Computed values

crystal  symmetry  case  functional  remark  ionization potential [eV]
Pb<sub>3</sub>Sn<sub>2</sub>SeTe<sub>4</sub>  I4/mmm, tetragonal  (100) face, 4.5 Å thick layer  GGA-PBEsol  -  4.60
lead sesquioxide  Pnma, orthorhombic  (001) face, 11.7 Å thick layer  mBEEF  doubtful: the cells may differ in a second way, such as a distortion that only some of them made, so their differences needn't come from the stated change  5.39
calcium pyrotantalate  C2/m, monoclinic  (110) face, 10.9 Å thick layer  AM05  -  6.20
MgCd4S5  I-4m2  (100) surface, 4.1 Å film  N12-SX  -  6.49
PbCd2ZnSe4  Cm  (010) surface, 8.5 Å film  HSE  -  5.67
CsSnFBr<sub>2</sub>  P2<sub>1</sub>/m, monoclinic  (010) face, 8.7 Å thick layer  GGA-PBEsol  doubtful: the cells may differ in a second way, such as a distortion that only some of them made, so their differences needn't come from the stated change  5.47
PbCd<sub>4</sub>Te<sub>5</sub>  Imm2, orthorhombic  (100) face, 9.2 Å thick layer  GGA-PBEsol  -  5.01
CaAuSb  P6<sub>3</sub>mc, hexagonal  (10-10) face, 16.1 Å thick layer  GGA-PBEsol  -  3.97
W<sub>2</sub>Mo<sub>3</sub>S<sub>2</sub>Se<sub>8</sub>  Cm, monoclinic  freestanding sheet, 1L nanosheet  r²SCAN+D3(BJ)  -  5.55
ZrTi<sub>2</sub>Sn<sub>2</sub>S<sub>10</sub>  C2/m, monoclinic  freestanding sheet, 1L nanosheet  rVV10  -  6.57
LaCuO<sub>3</sub>  P2<sub>1</sub>/c, monoclinic  (001) face, 12.5 Å thick layer  HSE  -  5.86
BeCdO<sub>2</sub>  I-42d, tetragonal  (110) face, 9.8 Å thick layer  GGA-PBEsol  -  6.01
K2AuCoO4  Amm2  (010) surface, 11.1 Å film  r²SCAN  -  3.39
CdZnSSe  Pm, monoclinic  (010) face, 6.0 Å thick layer  r²SCAN  -  6.19
Li<sub>6</sub>S<sub>2</sub>Se  I4/mmm, tetragonal  (101) face, 15.8 Å thick layer  r²SCAN  -  5.31
CsTl<sub>4</sub>I<sub>5</sub>  Immm, orthorhombic  (100) face, 9.9 Å thick layer  r²SCAN  -  5.39